DFT results

| crystal | system | method | remark | core-level Mo 3d5/2 binding energy (from the Fermi level, calibrated to one measured line) [eV] | core-level Mo 3d5/2 binding-energy shift (relative to the substrate's own line) [eV] | initial-state part of the Mo 3d5/2 shift (relative to the substrate's own line) [eV] | final-state (screening) part of the Mo 3d5/2 shift (relative to the substrate's own line) [eV] |
|---|---|---|---|---|---|---|---|
| 0.5 ML O(3-fold hollow)/Mo(110)-(2×1) | surface Mo atom (bonded to O and 10 Mo, and to O of the adsorbate; 1.2 Å below the adsorbate-free surface's top heavy atom; one of 2 alike) beside reacted Si(OEt)4 (split into C6H15O3Si (on Mo and O) and C2H5O (on Mo)), adsorption density 0.89 nm⁻² | r2SCAN ΔSCF on r2SCAN+rVV10 geometries | its lab check passed, but had no case like this; other products may be lower | 228.16 | 0.27 | 0.37 | -0.10 |